- intermetallic ScPtAl (Pnma): r²SCAN, quasi-harmonic to first order thermal expansion coefficient along the c axis at 300 K calculated with r2SCAN 10.0 ppm/°C